First-principles data

| Compound | Symmetry | Functional | Result |
|---|---|---|---|
| Ga₃AgK₂F₁₂ | No. 166 | r2SCAN meta-GGA | gallium 4p occupation number per atom 0.6; VBM-referenced center of mass of the occupied Ga 4p partial DOS -5.52 eV; fluorine 2p occupation number per atom 5.6; VBM-referenced center of mass of the occupied F 2p partial DOS -3.92 eV |
| La₆C₂O₂N | No. 12 | r2SCAN meta-GGA | oxygen 2p occupation number per atom 4.8; occupied O 2p band centre relative to E_F -4.56 eV; nitrogen 2p occupation number per atom 3.9; occupied N 2p band centre relative to E_F -2.76 eV |
| C₁₂H₁₈N₄O₂ | No. 15 | r2SCAN+rVV10 | nitrogen 2p occupation number per atom 3.3; VBM-referenced center of mass of the occupied N 2p partial DOS -4.72 eV |
| Mg2Ag3In | Cmmm | r2SCAN meta-GGA | silver 4d occupation number per atom 9.8; occupied Ag 4d band centre relative to E_F -5.51 eV; indium 5s occupation number per atom 1.4; occupied In 5s band centre relative to E_F -5.96 eV; indium 5p occupation number per atom 2.9; occupied In 5p band centre relative to E_F -3.23 eV |